Calculations on an ultrathin sheet of HfSe6Ti2 (+2.4% in-plane uniaxial strain perpendicular to the shortest lattice vector, other dimensions fixed) with PBEsol yield an energy relative to the unstrained cell of 3.979 meV/atom and a uniaxial stress, positive in tension of 1.615 N/m.
Calculations on zinc-blende ZnSe (space group F-43m) (+1% biaxial strain in the (111) plane) with PBE yield an energy relative to the unstrained cell of 1.526 meV/atom and a mean in-plane stress, positive in tension of 1.141 GPa.
With PBE, we obtain for Al3Ni3YZr2 (space group Imm2) (biaxially strained by -1.2% in the (001) plane) (remark: doubtful) an energy relative to the unstrained cell of 3.168 meV/atom.
With PET-OMat-S (machine-learned potential), we obtain for D019 SnTi3 (space group P6_3/mmc) (applied [11-20]–[0001] shear of +1.5%) an energy relative to the unstrained cell of 0.314 meV/atom and a shear stress of 0.460 GPa.
With MACE-MPA-0+D3(BJ) (machine-learned potential), we obtain for BiSbTe2 (space group P3m1) (biaxially strained by -3.6% in the (0001) plane) an energy relative to the unstrained cell of 14.09 meV/atom and a mean in-plane stress, positive in tension of -1.954 GPa.
With PBEsol, we obtain for S5SeSn4Te2 (space group Cm) (biaxially strained by +1.5% in the (010) plane) an energy relative to the unstrained cell of 1.998 meV/atom and a mean in-plane stress, positive in tension of 0.847 GPa.
Calculations on MgCu2-type W2Zr (-1.2% [111] uniaxial strain) with EAM (force field) yield an energy relative to the unstrained cell of 2.258 meV/atom and a uniaxial stress, positive in tension of -3.262 GPa.
Calculations on ordered Cd0.75Hg0.25Te (space group Pm) (+3% [010] uniaxial strain) with Stillinger-Weber (force field) yield an energy relative to the unstrained cell of 4.580 meV/atom and a uniaxial stress, positive in tension of 1.443 GPa.
With MACE-MPA-0 (machine-learned potential), we obtain for BaCdPF (space group P4/nmm) (+4.5% biaxial strain in the (001) plane) an energy relative to the unstrained cell of 21.23 meV/atom and a mean in-plane stress, positive in tension of 2.982 GPa.
Calculations on GaAlN2 (space group R-3m) (+1% biaxial strain in the (0001) plane) with PBEsol yield an energy relative to the unstrained cell of 3.373 meV/atom and a mean in-plane stress, positive in tension of 6.184 GPa.
Calculations on ordered Ta0.5Nb0.5N (space group Pmm2) (+3% (001) biaxial strain, out-of-plane dimension fixed) with PBEsol yield an energy relative to the unstrained cell of 48.87 meV/atom and a mean in-plane stress, positive in tension of 23.18 GPa.
Calculations on As2MgSn (space group R3m) (+1.5% strain along [11-20], no Poisson relaxation) with PBE yield an energy relative to the unstrained cell of 1.954 meV/atom and a uniaxial stress, positive in tension of 1.126 GPa.
With SevenNet-0 (machine-learned potential), we obtain for FeNi6Pt (space group P4/mmm) (+1.5% [001] uniaxial strain) an energy relative to the unstrained cell of 0.651 meV/atom and a uniaxial stress, positive in tension of 1.253 GPa.
Calculations on cubic Cs3Sb (biaxially strained by +1.6% in the (110) plane) with PBE+D3(BJ) yield an energy relative to the unstrained cell of 1.910 meV/atom and a mean in-plane stress, positive in tension of 0.376 GPa.
With PBEsol, we obtain for O3Sn2Zn (space group C2/m) (biaxially strained by +3% in the (001) plane) an energy relative to the unstrained cell of 12.88 meV/atom and a mean in-plane stress, positive in tension of 4.081 GPa.
Calculations on In2S2Se (space group Cc) (-4.5% (001) biaxial strain, out-of-plane dimension fixed) with PBEsol yield an energy relative to the unstrained cell of 62.89 meV/atom and a mean in-plane stress, positive in tension of -10.43 GPa.